r²SCAN gives the (0001) surface of B37N35 (space group P3m1) a surface formation energy of 0.06 J/m^2.
r²SCAN predicts that the (103) Ir4Sn5 surface (space group P-4c2, tetragonal) has a surface formation energy of 1.36 J/m^2.
r²SCAN gives the (1-10) surface of LaAlBr6 (space group P-1) a surface formation energy of 0.09 J/m^2.
r²SCAN predicts that the (210) surface of PbMg8Hf7F48 (space group Fm-3m) (remark: may be polar) has a surface formation energy of 0.85 J/m^2.
r²SCAN gives the (100) CuTiRuO6 surface (space group Cmmm, orthorhombic) a surface formation energy of 0.80 J/m^2.
r²SCAN predicts that the (010) BeSi3As2 surface (space group Cmc21, orthorhombic) has a surface formation energy of 0.51 J/m^2.
GGA-PBEsol gives the (110) Ba2Sb surface (space group I4/mmm, tetragonal) a surface formation energy of 0.49 J/m^2.
r²SCAN predicts that the (111) TaIrB3 surface (space group Cmcm, orthorhombic) has a surface formation energy of 1.78 J/m^2.
GGA-PBEsol predicts that the (111) surface of Ti7Ni3Pt6N3 (space group Pm-3m) (no spin) has a surface formation energy of 2.29 J/m^2.
r²SCAN predicts that the (11-21) Nb12SnSi5C6 surface (space group P-62m, hexagonal) has a surface formation energy of 2.11 J/m^2.
r2SCAN+U+rVV10 gives the (11-1) VWO5 surface (space group C2/m, monoclinic) a surface formation energy of 0.61 J/m^2.
r²SCAN gives the (110) surface of B20 FeGe (space group P213) a surface formation energy of 1.12 J/m^2.
r2SCAN+rVV10 gives the (001) AsSBr surface (space group P21/c, monoclinic) a surface formation energy of 0.22 J/m^2.
r²SCAN gives the (101) Li2Zn5TiS8 surface (space group P-4, tetragonal) (remark: may be polar) a surface formation energy of 0.63 J/m^2.
r2SCAN+U+rVV10 predicts that the (10-1) Na2Fe3O6 surface (space group C2/m, monoclinic) has a surface formation energy of 0.67 J/m^2.
r²SCAN gives the (20-1) Mn2Ga9 surface (space group P21/c, monoclinic) a surface formation energy of 0.88 J/m^2.